- TlRbI2 [No. 160], (11-20) slab, slab thickness = 7.4 Å: HSE valence band maximum below the vacuum level 5.55 eV
- Sn2Ge3C [Imm2], (100) surface, 3.9 Å film: LDA valence band maximum below the vacuum level 4.83 eV
- La6PAs5 [No. 12], (010) slab, slab thickness = 12.9 Å: r²SCAN valence band maximum below the vacuum level 3.46 eV
- Fr2PoCl4Br2 [No. 139], (100) slab, slab thickness = 7.7 Å: GGA-PBEsol valence band maximum below the vacuum level 6.86 eV
- TcKRb2O4 [No. 82], (100) slab, slab thickness = 9.5 Å: HSE valence band maximum below the vacuum level 3.74 eV
- InAl4PSb4 [I-4], (100) surface, 9.6 Å film: GGA-PBEsol valence band maximum below the vacuum level 4.96 eV
- ordered Ga0.5Al0.5N, (010)-oriented film, film thickness ~8 Å: HSEsol valence band maximum below the vacuum level 5.37 eV
- GaSe2 [No. 2], free-standing 2D crystal, 2 layers thick: rVV10 valence band maximum below the vacuum level 4.89 eV
- BiSb3Te6 [No. 11], (010) slab, slab thickness = 4.3 Å: HISS valence band maximum below the vacuum level 5.62 eV
- ZnBeS2 [No. 8], (010) slab, slab thickness = 5.4 Å: r²SCAN valence band maximum below the vacuum level 6.54 eV
- ZnYPS, free-standing 2D crystal: r²SCAN+D3(BJ) valence band maximum below the vacuum level 6.48 eV
- Au2BaGeTe4 [No. 23], (010) slab, slab thickness = 11.9 Å: PBEsol+D3(BJ) valence band maximum below the vacuum level 5.35 eV
- AgNaC2 [No. 123], (110) slab, slab thickness = 13.1 Å: PBEsol+D3 valence band maximum below the vacuum level 5.39 eV
- SrGe2I6 [No. 12], free-standing 2D crystal, layer number N = 1: r²SCAN+rVV10 valence band maximum below the vacuum level 6.32 eV
- ZrCa2O4 [No. 55], (100) slab, slab thickness = 14.2 Å: r²SCAN valence band maximum below the vacuum level 5.93 eV
- MgPb2S3 [P-3m1], (11-20) surface, 12.0 Å film: LDA (remark: doubtful: the cells may differ in a second way, such as a distortion that only some of them made, so their differences needn't come from the stated change) valence band maximum below the vacuum level 5.20 eV
- HfSn4S9Se, neutral Se-on-S antisite (site 3 of 9) in a sheet, 30-atom cell: GGA-PBEsol valence band maximum below the vacuum level 6.11 eV
- InCdCsP2 [No. 12], (100) slab, slab thickness = 6.8 Å: TASK valence band maximum below the vacuum level 3.27 eV
- InSnBr3 [R-3], (10-10) surface, 4.5 Å film: optPBE-vdW valence band maximum below the vacuum level 5.92 eV
- InHgCuTe3 [No. 8], (010) slab, slab thickness = 6.7 Å: GGA-PBEsol valence band maximum below the vacuum level 4.72 eV
- BaTiO3 [C2/m], (001) surface, 18.1 Å film: r²SCAN valence band maximum below the vacuum level 6.33 eV
- Sn3K2Te5 [No. 12], (010) slab, slab thickness = 9.0 Å: HISS valence band maximum below the vacuum level 4.88 eV
- InTeS [No. 14], (001) slab, slab thickness = 13.2 Å: HSE12 valence band maximum below the vacuum level 5.93 eV
- Po2Bi2S [No. 166], free-standing 2D crystal, 2 layers thick: SG4 valence band maximum below the vacuum level 4.64 eV